Simulation summary

Na<sub>2</sub>S<sub>3</sub>ScSeY [No. 6]; PBEsol; lowest optical phonon at the zone centre (negative if imaginary): 89.03 cm⁻¹; mean electronic relative permittivity: 6.075; long-wavelength refractive index (mean over directions): 2.465
ordered Ga<sub>0.2</sub>Al<sub>0.8</sub>As [No. 44]; PET-MAD-S 1.6 (machine-learned potential); lowest optical phonon at the zone centre (negative if imaginary): 69.65 cm⁻¹; mean lattice thermal conductivity at 300 K: 42.32 W/(m K); mean lattice thermal conductivity at 300 K with a single isotope of each element: 42.75 W/(m K)
AlAs<sub>4</sub>BGa<sub>2</sub> [No. 156]; HSE06; lowest optical phonon at the zone centre (negative if imaginary): 55.20 cm⁻¹
GaNbO<sub>4</sub> (gallium niobate) [No. 12]; PBEsol; lowest optical phonon at the zone centre (negative if imaginary): 106.7 cm⁻¹; mean electronic relative permittivity: 4.574; long-wavelength refractive index (mean over directions): 2.139
Cd<sub>3</sub>MgS<sub>2</sub>Se<sub>2</sub> [No. 160], (0001)-plane biaxial strain: +2%; HSE06; lowest optical phonon at the zone centre (negative if imaginary): 32.69 cm⁻¹
AsGa<sub>3</sub>N<sub>3</sub>Sb [No. 8]; PBEsol; lowest optical phonon at the zone centre (negative if imaginary): 71.79 cm⁻¹
cubic BaFeO3 [Pm-3m], -1.2% biaxial strain in the (111) plane; HISS; lowest optical phonon at the zone centre (negative if imaginary): 179.0 cm⁻¹
ilmenite-type sodium niobium oxide [No. 148]; HSE06; lowest optical phonon at the zone centre (negative if imaginary): 162.8 cm⁻¹
ordered W<sub>0.5</sub>Mo<sub>0.5</sub>S<sub>2</sub> [No. 187], ε_[11-20] = -1%, uniaxial; GFN1-xTB (tight binding) (remark: doubtful: it relaxed to a cell whose proportions differ from the given one's by over 8%); lowest optical phonon at the zone centre (negative if imaginary): 22.03 cm⁻¹
Ag<sub>3</sub>Si<sub>2</sub>Sr [No. 191]; PBEsol; lowest optical phonon at the zone centre (negative if imaginary): 70.62 cm⁻¹
YFe2Ga2C [P4/mmm], -1.5% biaxial strain in the (001) plane; PBEsol; lowest optical phonon at the zone centre (negative if imaginary): 129.3 cm⁻¹
Cd<sub>5</sub>SSe<sub>3</sub>Te [No. 160], ε_[11-20] = +2.4%, uniaxial; r²SCAN; lowest optical phonon at the zone centre (negative if imaginary): 21.58 cm⁻¹